DFT results

We ran PBEsol+DMFT on MnNiIrPt (Pmmm) (on the lattice of VNiIrPt) and found that its calculated band-gap energy is 0.00 eV.
When Ga2SSe2 (I41md) is calculated with r²SCAN+D4, the calculated band-gap energy is 2.33 eV.
When cubic CaZrF6 (Fm-3m) is calculated with GW (G0W0@r²SCAN), the calculated band-gap energy is 11.17 eV.
When ordered Ga<sub>0.2</sub>Al<sub>0.8</sub>N (Imm2) (+1% uniaxial strain along [100], other dimensions held) is calculated with r2SCAN, the calculated band-gap energy is 3.79 eV.
When Ti<sub>6</sub>Ga<sub>2</sub>O (Fm-3m) is calculated with r2SCAN (remark: doubtful: the gap is so narrow that the bands may be crossed or inverted), the calculated band-gap energy is 0.13 eV.
We ran DD-r²SCANH on Sc<sub>2</sub>GeSnO<sub>6</sub> (R3) and found that its calculated band-gap energy is 3.82 eV.
When B19 TiAu (Pmma) (-3% biaxial strain in the (100) plane, other dimensions held) is calculated with AM05+SOC, the calculated band-gap energy is 0.00 eV.
We ran optB86b-vdW on MgY<sub>2</sub>ScN (P4/mmm) and found that its calculated band-gap energy is 0.00 eV.